## amorphous Al2O3 with 7.2 OH per nm², N atom (bonded to 2 C and Zr; accepting an H bond from O) of intact adsorbed ZrCp(NMe2)3, coverage 0.45 per nm²
PBEsol ΔSCF on r2SCAN+rVV10 geometries results
remark: not checked against measurements; one small patch, and a learned potential made the glass; the surface is metastable, as it has a lower form; at best metastable, as a reacted form is lower; a bond of the surface opens
N 1s core-level shift (CLS) vs. gas-phase CpZr(NMe2)3 N bonded to 2 C and Zr, mean of 3 alike atoms: 0.24 eV

## hydroxylated m-HfO2(-111) slab with 2.3 singly coordinated and 2.3 bridge-bonded OH groups per nm² of surface, N atom (in C7H12HfNO; bonded to 2 C and Hf, and to Hf of the surface) of the adsorbed product of the step O-Hf(C5H5)(NMe2)2* + H2O → O-Hf(C5H5)(NMe2)(OH)* + HNMe2 (earlier: HfCp(NMe2)3 binds at O-H and loses NMe2 as HNMe2), areal coverage of 0.76 per square nanometer
PBEsol ΔSCF on r2SCAN+rVV10 geometries results
remark: not checked against measurements; the product may have lower forms
core-level N 1s binding-energy shift relative to N bonded to 2 C and Hf in gaseous HfCp(NMe2)3, a mean over 3 such atoms: 0.19 eV

## hydroxylated α-cristobalite SiO2(101) (single silanols, 4.9 OH/nm²), N atom (in C8H19HfN2; bonded to 2 C and Hf; accepting an H bond from O) of the adsorbed product of the step O-Hf(NEt2)3* → O-Hf(NEt2)(NEtCHMe)* + HNEt2 (earlier: Hf(NEt2)4 binds at O-H and loses NEt2 as HNEt2), areal coverage of 0.61 per square nanometer
PBEsol ΔSCF on r2SCAN+rVV10 geometries results
remark: not checked against measurements; the product may have lower forms
core-level N 1s binding-energy shift relative to N bonded to 2 C and Hf in gaseous Hf(NEt2)4: 0.40 eV